Nb2Co5NiAl4 [I4/mmm] | OFR2 | calculated VBM–CBM gap: 0.00 eV
ordered NbReS2.5Te1.5 [P3m1], +2% equibiaxial strain in (0001) | LDA | calculated VBM–CBM gap: 0.00 eV